## phenol adsorbed on bare anatase TiO2(101), coverage 0.86 per nm², intact
r2SCAN+rVV10 results
shortest bond from adsorbate O to surface Ti: 2.39 Å
shortest hydrogen bond (O-H···O, from the adsorbate's H to the acceptor): 2.17 Å
largest change in C-O bond length on adsorption: 0.026 Å
largest change in O-H bond length on adsorption: 0.014 Å